Compound, Space group, Theory, Cell volume per atom [Å³ per atom]
La4NiN, C2/m, DFT (r2SCAN), 26.4
BaLaCuO4, C2/m, DFT (r2SCAN), 14.0
lanthanum tungsten nitride, Ima2, DFT (r2SCAN), 13.0
La2Be2SnO7, P-421m, DFT (r2SCAN), 12.9